Simulation summary

triclinic RhCo₃Sb₈ in P1 | PET-OMat-S (machine-learned potential) | V/N 21.0 Å³ per atom
cubic ZnCuNiZr in F-43m, neutral Cu-site vacancy (V(Cu)), 32-atom supercell | r²SCAN | mean radial displacement of the defect's first coordination shell (positive outward) -0.079 angstrom | maximum displacement of a host atom from its unrelaxed position 0.234 angstrom
monoclinic Zn₂SnCdO₄ in Pm, neutral Cd antisite on the Zn site (Cd(Zn)) (site 2 of 2), vs. pure elements, 32 atoms/cell | DFT-LDA (remark: doubtful: it includes the strain energy of another functional's geometry) | ΔE_f 0.96 eV
tetragonal Al₃CoPtRh in P4mm | GGA-PBEsol | V/N 13.0 Å³ per atom
YPd2Zn4 in P42/mnm, (100) surface, 7.3 Å film | HISS | computed energy band gap 0.00 eV
PtAuBi2 in R-3m, (11-20) surface, 8.0 Å film | WC | near-Fermi-level density of states (DOS, window half-width ≈ 0.2 eV) 0.528 states/eV per atom
monoclinic Sc₆N₅(110) surface in C2/m, film 9.1 angstroms in thickness | MACE-MPA-0 (machine-learned potential) | surface energy 1.65 J m⁻²
tetragonal CoMn₂V₃ in P4/mmm | optPBE-vdW | total magnetic moment per atom 0.25 Bohr magnetons per atom
monoclinic InCuSrS₃(001) surface in P2₁/m, film 8.1 angstroms in thickness | PBEsol+U | EA 4.44 eV
tetragonal AgBa₂SbO₆(100) surface in I4/m, film 8.4 angstroms in thickness | HSE | computed energy band gap 1.46 eV
RhTaO4 in P2/c | GW (G₀W₀@r2SCAN) | computed direct band gap 2.027 eV
rhombohedral Sn₂Mg₂Ca₂Ba in R-3m | r²SCAN | a-axis length 5.084 angstrom | c lattice constant 29.20 angstrom
Y2PtAl in P4/mmm, (110) surface, 12.5 Å film | MACE-MPA-0 (machine-learned potential) | surface energy 1.01 J m⁻²
monoclinic InB₄Sb₅ in Cm, neutral Sb-site vacancy (V(Sb)) (next to 2 B), vs. pure elements, 30 atoms/cell | PET-OMAD-S (machine-learned potential) | ΔE_f 1.13 eV
NbZr₂Se₆, As substitutional on Se (As(Se)) (next to 1 Nb and 2 Zr) in a sheet, substitution level 1/18 | rev-vdW-DF2 (remark: doubtful) | near-Fermi-level density of states (DOS, window half-width ≈ 0.4 eV) 0.361 states/eV per atom
monoclinic ordered Al₀.₂₅In₀.₂₅Ga₀.₅P₀.₇₅Sb₀.₂₅ in Pm | optB88-vdW (remark: doubtful: it includes the strain energy of another functional's geometry) | In₂Ga₂P₃Sb–Al₂Ga₂P₃Sb mixing energy (R3m endmembers as reference) -1.305 meV atom⁻¹
NiAs-type MgTe in P6₃/mmc, Ta substitutional on Mg (Ta(Mg)), substitution level 1/36 | AM05 (remark: doubtful: the moment doesn't fit the electron count, so bands are partly filled on this k-mesh) | net magnetic moment of the simulation cell (spin only) 2.503 μB | maximum local spin moment 1.427 μB
tetragonal Al₄Mo₁₁Nb in I-42m, neutral Mo-site vacancy (V(Mo)) (site 1 of 3), vs. pure elements, 32 atoms/cell | HSE (remark: doubtful: it includes the strain energy of another functional's geometry) | ΔE_f 4.24 eV
monoclinic Ni₂Sr₂As₂N(010) surface in C2/m, film 4.0 angstroms in thickness | GGA-PBEsol | work function φ 2.72 eV
tetragonal InZr₂Hf in P4/mmm | vdW-DF-cx | near-Fermi-level density of states (DOS, window half-width ≈ 0.4 eV) 0.916 states/eV per atom
trigonal SnPb₅Te₆ in P-3m1, In substitutional on Pb (In(Pb)) (site 1 of 3), substitution level 1/15 | AM05 (remark: doubtful: it includes the strain energy of another functional's geometry) | ΔE_sub 0.44 eV
rhombohedral NbSc₆O₁₂ in R-3, neutral O-site vacancy (V(O)) (4-fold site), vs. pure elements, 38 atoms/cell | HSE (remark: doubtful: it includes the strain energy of another functional's geometry) | ΔE_f -2.38 eV
CoNi2Sn4 in C2/m, (001) surface, 10.0 Å film | r2SCAN+rVV10 | work function φ 4.23 eV
orthorhombic MoTa₂N₃ in Pmc2₁, neutral N-site vacancy (V(N)) (next to 4 Mo and 1 Ta), 24-atom supercell | r2SCAN+SOC | near-Fermi-level density of states (DOS, window half-width ≈ 0.4 eV) 0.301 states/eV per atom
tetragonal Ag₄BaAs₂ in P4₂/mnm | PET-MAD-S 1.6 (machine-learned potential) | V/N 21.6 Å³ per atom
orthorhombic BaSeS in Cmcm, atomically thin sheet, 1 monolayer | HLE17 | EA 3.81 eV
trigonal InSiO₃ in P-31m | r²SCAN | median energy of optical transitions 9.741 eV
Pt8Te in I4/mmm, (001) surface, 5.9 Å film | GGA-PBEsol | near-Fermi-level density of states (DOS, window half-width ≈ 0.2 eV) 1.089 states/eV per atom
monoclinic VLi₆SbO₈ in P2 | r²SCAN (remark: doubtful) | effective mass of electrons 2.92 m₀
MnNi4Si6 in I-42m | DFT-LDA (remark: doubtful: it includes the strain energy of another functional's geometry) | formation energy -0.25 eV/atom
tetragonal Rh₂YB₂C(100) surface in I4/mmm, film 9.4 angstroms in thickness | DFT-LDA (remark: doubtful: it includes the strain energy of another functional's geometry) | surface energy 2.30 J m⁻²
tetragonal YMg₄Ca₅(110) surface in P4/mmm, film 8.2 angstroms in thickness | PET-OMat-S (machine-learned potential) | surface energy 0.50 J m⁻²